## BiFe₂LaO₆ (R32, #155), under an applied pressure of 7.5 GPa
RPBE results
electronic density of states near the Fermi level (within about 0.2 eV): 0.485 states/eV per atom
spin polarization around the Fermi energy: -66.04 %
maximum local spin moment: 2.650 μ_B

## CNb₂Si (Pmmn, #59), under an applied pressure of 3 GPa
DFT (PBE) results
electronic density of states near the Fermi level (within about 0.2 eV): 0.584 states/eV per atom

## B1 carborundum
vdW-DF-cx results
electronic density of states near the Fermi level (within about 0.2 eV): 0.157 states/eV per atom
average Fermi velocity: 5.055 10⁵ m/s

## LaRu₄Sb₄Y (C2/m, #12)
DFT (PBE) results
electronic density of states near the Fermi level (within about 0.2 eV): 0.477 states/eV per atom